Simulation summary

DD-PBE0 on HSE06 geometries gives an Al monovacancy in theta-Al$_2$O$_3$ (charge -1, spin 1, on the Al site with 4 O at a mean 1.77 Å, about C2h symmetry, nucleus: Al with 4 O at 1.74 to 1.81 Å, 3.36 Å from the atom with the most spin, mean of 4 alike) (remark: the isotropic part lacks core polarization) an isotropic ²⁷Al hyperfine coupling a of -0.22 MHz and an axial ²⁷Al hyperfine coupling b (A∥ = a + 2b) of 0.22 MHz.
r2SCAN on HSE06 geometries predicts that substitutional Zn in diamond cubic Si (charge 0, spin 1, about C3v symmetry, nucleus: Zn with 4 Si at 2.34 to 2.45 Å, part of the defect and with the most spin) (remark: the ground state is unsure; sensitive to the k-mesh; the isotropic part lacks core polarization) has an isotropic ⁶⁷Zn hyperfine coupling a of -13.1 MHz and an axial ⁶⁷Zn hyperfine coupling b (A∥ = a + 2b) of -4.41 MHz.
RPBE//rev-vdW-DF2 gives CH3NCH2 adsorbed on Si-terminated NiSi2(111) (remark: the same calculation in rev-vdW-DF2 missed its lab check on binding energies) a harmonic free energy of adsorption at 10 Pa (200 °C) of 0.74 eV, a harmonic free energy of adsorption at 10 Pa (300 °C) of 1.00 eV and a harmonic free energy of adsorption at 10 Pa (400 °C) of 1.27 eV.
HSE06 predicts that Mn on Hf's site in monoclinic HfO2 (space group P21/c) (charge -2, spin 5/2, about C1 symmetry, nucleus: O with 2 Hf at 1.96 to 2.05 Å and 1 Mn at 2.09 Å, 2.09 Å from the atom with the most spin) has a net p spin on the atom (in its PAW sphere) of 0.023 electrons.
transition-state theory on r2SCAN+rVV10 gives SiH4 adsorbed on methylated a-SiO$_2$ (SiOCH model) with 2.8 Si-CH$_3$ and 1.4 OH per nm² (at a gas pressure of 10 Pa, in a 1.45 nm² simulation cell) (remark: not checked against measurements; one patch of a glass that a learned potential made; the slab may have a lower form) a log10 of the equilibrium fractional coverage by the intact molecule, ignoring reactions (250 °C) of -7.6.
ωB97M-V//r2SCAN+rVV10 gives HCOOH* on rutile TiO$_2$(110) chlorinated with 2.6 on-top and 2.6 bridging Cl per nm² (coverage 0.87 × 10¹⁴ cm⁻², molecular state) (remark: not checked against measurements; depends on the slab's thickness) an adsorption energy (negative if bound) of -1.46 eV.
RPBE//r2SCAN+rVV10 gives the ligand transfer F* + BBr3 → Br* + BFBr2, which hands Br to a top Al atom (originally bonded to 5 F) on (01$\bar{1}$2) surface of α-AlF$_3$ at its pentacoordinate site (1.92 nm² slab cell) (remark: not checked against measurements; the ligand ends on another atom) a reaction energy (from the separated reactants to the separated products) of -0.14 eV and a desorption energy of the gaseous product of -0.18 eV.
HSE06 predicts that an O vacancy holding one H in amorphous In-Ga oxide (In:Ga = 1:2) (mean over sites) (remark: a learned potential made the glass; not checked against measurements; the RPA puts such levels lower in energy; some of its traps are shallow in r2SCAN, and may ionise in a larger cell) has a transition level below conduction band (+1/-1) of -0.55 eV and a transition level below conduction band (+1/-1, after any downhill hop at each charge) of -0.65 eV.
r2SCAN+rVV10 predicts that HF adsorbed on β-Si3N4(0001) with 6.0 NH2 and 6.0 NH per nm² (coverage 0.67 per nm², intact) (remark: not checked against measurements) has an adsorption energy (negative if bound) of -0.80 eV.
HSE06 ΔSCF on r2SCAN geometries gives an O atom (neighbours Ga at 1.82 Å (which has 4 O), Ga at 1.86 Å (4 O), Zn at 2.02 Å (4 O); 2.41 Å from the defect) at an O vacancy (charge +2; the missing O was bonded to 3 Ga and 1 Zn; nearest metals Ga at 2.1 Å, Zn at 2.3 Å, Ga at 2.4 Å, Ga at 2.4 Å and Ga at 3.1 Å) in low-density amorphous structure of InGaZnO$_4$ at 5.53 grams per cubic centimetre (remark: not checked against measurements; a learned potential made the glass; without the cell's charged background, about 0.2 eV higher per unit of positive charge) a core-level O 1s binding-energy shift (relative to its element's mean in the defect-free film) of 0.94 eV.
rev-vdW-DF2 gives the surface-bound F atom on the Si-terminated TaSi$_2$(10$\bar{1}$2) slab (1.0 F/nm², most stable site) (remark: this method missed its lab check on pure metals) an adsorption energy (F taken from gaseous HF minus ½ H2, negative if exothermic) of -1.20 eV.
CCSD(T)//ωB97X-D3(BJ) gives gaseous BI (name: boron monoiodide) (remark: not checked against measurements) a vertical electron affinity of 0.32 eV, an adiabatic electron affinity of 0.55 eV and an anion vertical detachment energy of 0.76 eV.
ωB97M-V/SMD//B3LYP-D4 with no outer waters gives aqueous [RuF3(OH)2(H2O)]⁻ (octahedral, triplet) an intrinsic atomic orbital charge on Ru of 1.78 e, a mean intrinsic atomic orbital charge per F ligand of -0.66 e, a mean intrinsic atomic orbital charge per hydroxide ligand of -0.49 e, an intrinsic atomic orbital charge on the water ligand of 0.17 e, an intrinsic atomic orbital charge on the most positive H of 0.442 e and a spin population on Ru of 1.64.
HSE06 gives Pca2₁ HfO$_2$ with La on 3.12% and Ta on 3.12% of the cation sites (zero stress, single Hf$_{30}$LaTaO$_{64}$ SQS, single domain, axis 1 ∥ long axis, axis 3 ∥ P (fluorite reference)) (remark: not checked against measurements) a piezoelectric constant d33 of -1.8 pm/V, a piezoelectric constant d31 of -5.1 pm/V, a piezoelectric constant d32 of -1.2 pm/V, a piezoelectric constant d15 of -3.9 pm/V, a piezoelectric constant d24 of 5.8 pm/V and a piezoelectric constant d33,f of a clamped film (along c) of -3.52 pm/V.
optB88-vdW//rev-vdW-DF2 gives an adlayer of CH3 on Si-terminated C49-TiSi2(021) (axes a < c < b) (1.36 nm² cell) (remark: not checked against measurements) a mean adsorption energy per adsorbate (negative if bound) (0.7 per nm²) of -2.64 eV, a mean adsorption energy per adsorbate (negative if bound) (3.7 per nm²) of -2.50 eV, a mean adsorption energy per adsorbate (negative if bound) (5.2 per nm²) of -2.45 eV, a mean adsorption energy per adsorbate (negative if bound) (7.4 per nm²) of -2.37 eV and a mean adsorption energy per adsorbate (negative if bound) (8.8 per nm²) of -2.22 eV.
scalar-relativistic r2SCAN predicts that an isolated Ba⁰–Re⁰ atom pair (lowest of the calculated electronic states) has a highest occupied orbital energy (1.5 Å apart) of -4.37 eV, a highest occupied orbital energy (1.6 Å apart) of -3.76 eV, a highest occupied orbital energy (1.8 Å apart) of -2.95 eV, a highest occupied orbital energy (2 Å apart) of -3.35 eV, a highest occupied orbital energy (2.2 Å apart) of -3.54 eV and a highest occupied orbital energy (2.4 Å apart) of -3.41 eV.